hybrid DFT (HSE06) gives Sb on Ge's site in AgGaGeS4 (space group I-4) a transition level above valence band (+1/0) of 1.59 eV, a transition level below conduction band (+1/0) of 1.48 eV, a transition level above valence band (0/-1) of 1.73 eV and a transition level below conduction band (0/-1) of 1.34 eV. r2SCAN+rVV10 with HSE06 band edges predicts that a Sb monovacancy in SbPS4 (space group P-1, triclinic) (Wyckoff site 2i, x = 0.09, y = 0.5, z = 0.32) has a transition level above valence band (+1/-1) of 0.82 eV, a transition level below conduction band (+1/-1) of 1.92 eV, a transition level above valence band (-1/-3) of 1.79 eV and a transition level below conduction band (-1/-3) of 0.95 eV. r2SCAN with HSE06 band edges predicts that a Rb monovacancy in RbSmO2 (space group R-3m, rhombohedral) (remark: further charges may be stable; 4f levels left out) has a transition level above valence band (0/-1) of 0.83 eV and a transition level below conduction band (0/-1) of 4.10 eV. DFT (r2SCAN) gives the Be-Ga pair (Be_Al–Ga_Al) in wurtzite AlN a transition level above valence band (0/-1) of 0.50 eV. hybrid DFT (HSE06) predicts that F on S's site in CsTmS2 (space group R-3m) (remark: 4f levels left out) has a transition level above valence band (+1/0) of 2.95 eV and a transition level below conduction band (+1/0) of 0.05 eV. r2SCAN with HSE06 band edges predicts that a Hg monovacancy in Mg3HgO4 (space group Cmmm, orthorhombic) (remark: further charges may be stable) has a transition level above valence band (-1/-2) of 0.80 eV and a transition level below conduction band (-1/-2) of 1.34 eV. r2SCAN with HSE06 band edges predicts that a Ti monovacancy in In2TiO5 (space group Pnma, orthorhombic) has a transition level above valence band (+4/+3) of 0.69 eV, a transition level below conduction band (+4/+3) of 3.00 eV, a transition level above valence band (+1/0) of 1.86 eV, a transition level below conduction band (+1/0) of 1.83 eV, a transition level above valence band (0/-1) of 2.01 eV and a transition level below conduction band (0/-1) of 1.68 eV. DD-RSH-CAM gives Mg on Na's site in Na3Sn2ClF6 (space group R-3c) (site 6b at 0 0 0) a transition level above valence band (+1/-1) of 4.85 eV and a transition level below conduction band (+1/-1) of 0.99 eV.